First-principles data

With B3LYP-D4/C-PCM, we obtain for acid hydrolysis of the In–As bond in the InAs cluster model In(OH)2(H2O)-AsH2 by aqueous H3O⁺ (no added explicit waters, c(etchant) = 1 mol dm⁻³, via hydrolysis) (remark: this method missed its lab check; the metal has fewer neighbors than in many solids, so may react far more easily than its film; the metal may hold too few waters; with so few waters the barrier may be far off; ωB97M-V's barriers on metals are below measured ones) a Gibbs energy rise at 25 °C (between the two points that set ωB97M-V's barrier) of 111.5 kJ/mol.